Computed values

ωB97M-V/SMD//B3LYP-D4 gives the intermediate in the aqueous cleavage of the Ge-Cl bond of Ge(OH)3-Cl by HCl (3 further explicit waters, etchant at 1 mol/L, its parts already together, associative path; at this point: adduct) a Wiberg index of the scissile Ge–Cl bond to the leaving group of 0.55, an IAO charge on the central Ge atom of 1.47 e and an intrinsic atomic orbital (IAO) charge of the departing chlorine of -0.54 e.